DFT results

HSE06 hybrid DFT run on ScSiSe₃ (space group R3̄), selenium monovacancy (remark: further charges may be stable) finished: (2+/0) charge transition level above the VBM = 1.03 eV, (2+/0) charge transition level below the CBM = 1.00 eV
r²SCAN+U run on NaLaNiWO₆ (space group P2₁/m), (001)-oriented surface, top layer half a plane of Na₂O₂, then WO₂ finished: depth of empty surface states below the conduction band minimum = 0.38 eV, mean in-plane tensile surface stress = 1.2 N/m
r2SCAN meta-GGA run on In₅Bi (space group R32) finished: Fermi-level DOS including spin-orbit effects = 0.48 per eV per atom
r2SCAN meta-GGA run on Ba0.5Ca0.5MoO4 (space group I41/a), random alloy finished: enthalpy of mixing = 24.4 meV per atom, solid-solution interaction parameter W = 0.584 eV per shared site, mass per unit volume = 4.64 g/cm^3, excess volume relative to Vegard's law = 0.4 %